dissociative attachment of a free electron to SnBrI3 (gas phase, products SnI3⁻ and Br)
functional: r²SCAN-D4//ωB97X-D3(BJ)
remark: not checked against measurements
thermodynamic threshold (T = 0 K): -0.97 eV

gas-phase ion-pair formation e⁻ + GaMe2I → GaMeI⁺ + CH3⁻ + e⁻
functional: r²SCAN-D4//ωB97X-D3(BJ)
remark: not checked against measurements
thermodynamic threshold (T = 0 K): 9.80 eV

electron-induced dipolar dissociation of gaseous CH3OO into O⁻ and rearranged OCH3⁺, parent molecule: methylperoxyl radical
functional: PBE0-D3(BJ)//ωB97X-D3(BJ)
remark: not checked against measurements
thermodynamic threshold (T = 0 K): 8.60 eV

gas-phase dissociative ionization e⁻ + InMe(PH3) → InMe + PH3⁺ + 2 e⁻
functional: B2GP-PLYP-D3(BJ)//ωB97X-D3(BJ)
remark: not checked against measurements
thermodynamic threshold (T = 0 K): 9.86 eV

gas-phase dissociative ionization e⁻ + AlMe2(CH2Ph) → AlMe(CH2Ph) + CH3⁺ + 2 e⁻
functional: PBE0-D3(BJ)//ωB97X-D3(BJ)
remark: not checked against measurements
thermodynamic threshold (T = 0 K): 13.38 eV

gas-phase ion-pair formation e⁻ + AgCl(PMe3) → AgCl⁻ + PMe3⁺ + e⁻
functional: B2GP-PLYP-D3(BJ)//ωB97X-D3(BJ)
remark: not checked against measurements
thermodynamic threshold (T = 0 K): 8.16 eV

dissociative electron capture by SnF yielding Sn⁻ + F in the gas phase
functional: r²SCAN-D4//ωB97X-D3(BJ)
remark: not checked against measurements
thermodynamic threshold (T = 0 K): 3.62 eV

gas-phase dissociative electron attachment e⁻ + SnMe(NMe2) → Sn(NMe2)⁻ + CH3
functional: ωB97M-V//ωB97X-D3(BJ)
remark: not checked against measurements
thermodynamic threshold (T = 0 K): 1.84 eV

the gas-phase dissociative ionization e⁻ + ZrEtCl → ZrCl + C2H5⁺ + 2 e⁻
functional: B2GP-PLYP-D3(BJ)//ωB97X-D3(BJ)
remark: not checked against measurements; a ground state's spin is unsure
thermodynamic threshold (T = 0 K): 11.10 eV

appearance of Cl⁺ from gaseous MoFCl2 under electron impact (co-products: MoFCl + 2 e⁻)
functional: CCSD(T)//ωB97X-D3(BJ)
remark: not checked against measurements
thermodynamic threshold (T = 0 K): 16.93 eV

gas-phase dissociative electron attachment e⁻ + GeHMe2Cl → GeHMeCl⁻ + CH3
functional: r²SCAN-D4//ωB97X-D3(BJ)
remark: not checked against measurements
thermodynamic threshold (T = 0 K): 1.10 eV

gas-phase DEA reaction e⁻ + TeI → Te + I⁻
functional: ωB97M-V//ωB97X-D3(BJ)
remark: not checked against measurements
thermodynamic threshold (T = 0 K): -1.23 eV

gas-phase dissociative electron attachment e⁻ + AlCl(NHMe) → AlCl⁻ + NHMe
functional: ωB97M-V//ωB97X-D3(BJ)
remark: not checked against measurements
thermodynamic threshold (T = 0 K): 1.96 eV

gas-phase dissociative ionization e⁻ + NEtMe2 → CH2NMe2⁺ + CH3 + 2 e⁻, parent molecule: ethyldimethylamine
functional: ωB97M-V//ωB97X-D3(BJ)
thermodynamic threshold (T = 0 K): 8.91 eV

gas-phase dissociative ionization e⁻ + Y(tBu)Cl2 → Y(tBu)Cl + Cl⁺ + 2 e⁻
functional: B2GP-PLYP-D3(BJ)//ωB97X-D3(BJ)
remark: not checked against measurements
thermodynamic threshold (T = 0 K): 18.28 eV

gas-phase dissociative ionization e⁻ + ZnMe(CF3) → ZnMe + CF3⁺ + 2 e⁻
functional: B2GP-PLYP-D3(BJ)//ωB97X-D3(BJ)
remark: not checked against measurements
thermodynamic threshold (T = 0 K): 12.21 eV